Computed values

[r²SCAN + Landauer transport] two hcp ruthenium(0001) electrodes joined by 45.6 oxygen atoms per square nanometre, stack order bottom → top, close-packed rows ∥ (remark: this method missed its lab check on sharp joins of pure metals; an idealized interface; a lower structure may exist): specific resistance = 5.60 fΩ m², mean reflection coefficient for electrons = 90.5 %, areal Landauer conductance = 0.1617 ×10¹⁵ S/m²
[r²SCAN + Landauer transport] CsCl-type NiAl(110) / 4 atomic planes of Mo2N (fcc metal with ordered N in half of its octahedral holes)(001) / CsCl-type NiAl(110) junction, bottom-to-top order, 3:2:3 commensurate interface supercell (surface cells per layer), max. strain 3.2%, layer-to-layer twist of close-packed rows 11°, then 11° (remark: this method missed its lab check on sharp joins of pure metals; an idealized interface): specific resistance = 3.28 fΩ m², mean reflection coefficient for electrons = 77.0 %, areal Landauer conductance = 0.2350 ×10¹⁵ S/m²
[LAK + Landauer transport] Σ67 (337)[1-10] symmetric tilt grain boundary in fcc Ag (remark: the same calculation in r2SCAN missed its lab check; a lower structure may exist; may depend on the cell's size; the boundary changed form in its last relaxation): specific resistance = 0.0867 fΩ m², mean reflection coefficient for electrons = 7.01 %, areal Landauer conductance = 0.8090 ×10¹⁵ S/m²
[PBEsol + Landauer transport] Σ49 (9-14)[11-2] symmetric tilt grain boundary in bcc Mo (remark: the same calculation in r2SCAN missed its lab check): specific resistance = 0.817 fΩ m², mean reflection coefficient for electrons = 50.6 %, areal Landauer conductance = 0.6199 ×10¹⁵ S/m²
[PBEsol + Landauer transport] CsCl-type NiAl(110)–Cl–CsCl-type NiAl(110) junction with 6.9 Cl atoms per nm², stack order bottom → top, close-packed rows ∥ (remark: the same calculation in r2SCAN missed its lab check on sharp joins of pure metals; an idealized interface): specific resistance = 21.2 fΩ m², mean reflection coefficient for electrons = 95.6 %, areal Landauer conductance = 0.04516 ×10¹⁵ S/m²
[PBEsol + Landauer transport] Σ33 (225)[1-10] symmetric tilt grain boundary in CsCl-type RuAl (remark: the same calculation in r2SCAN missed its lab check on pure metals' clean boundaries; a lower structure may exist): specific resistance = 1.85 fΩ m², mean reflection coefficient for electrons = 71.4 %, areal Landauer conductance = 0.3870 ×10¹⁵ S/m²
[PBEsol with spin–orbit coupling + Landauer transport] (11-25) symmetric tilt grain boundary about the [1-100] axis in hcp Re (remark: the same calculation in r2SCAN missed its lab check): specific resistance = 1.36 fΩ m², mean reflection coefficient for electrons = 57.7 %, areal Landauer conductance = 0.4258 ×10¹⁵ S/m²
[r²SCAN + Landauer transport] contact between the (0001) faces of hexagonal close-packed titanium and hexagonal close-packed ruthenium, sequence from the lowest layer up, 13:16 near-coincidence of surface cells, strains within 1.1%, 14° rotation between one crystal's close-packed rows and the next's (remark: this method missed its lab check; an idealized interface; may not be converged): specific resistance = 1.77 fΩ m², average reflection probability R for electrons incident from the lower Ti side = 46.6 %, mean electron reflection probability for incidence from the upper Ru = 79.2 %, areal Landauer conductance = 0.3546 ×10¹⁵ S/m²
[r²SCAN + Landauer transport] Σ57 (227)[1-10] symmetric tilt grain boundary in fcc Al (remark: this method missed its lab check): specific resistance = 0.310 fΩ m², mean reflection coefficient for electrons = 30.9 %, areal Landauer conductance = 0.9968 ×10¹⁵ S/m²
[PBEsol + Landauer transport] the fcc Cu(111) / about 10 Å of melt-quenched TiN / fcc Cu(111) junction, the lowest in energy of 3 small samples, listed from the bottom up, close-packed rows parallel, the two leads aligned (remark: the same calculation in r2SCAN missed its lab check on sharp joins of pure metals; a learned potential made the glass): specific resistance = 4.15 fΩ m², mean reflection coefficient for electrons = 82.2 %, areal Landauer conductance = 0.1981 ×10¹⁵ S/m²
[PBEsol with spin–orbit coupling + Landauer transport] Σ83 (992)[1-10] symmetric tilt grain boundary in bcc W (remark: the same calculation in r2SCAN missed its lab check): specific resistance = 1.32 fΩ m², mean reflection coefficient for electrons = 50.0 %, areal Landauer conductance = 0.3803 ×10¹⁵ S/m²
[LAK + Landauer transport] (112)[1-10] symmetric tilt GB in C11b-structure MoSi2 (remark: the same calculation in r2SCAN missed its lab check on pure metals' clean boundaries; sensitive to the cell, as the crystal has few channels): specific resistance = 16.3 fΩ m², mean reflection coefficient for electrons = 65.5 %, areal Landauer conductance = 0.04015 ×10¹⁵ S/m²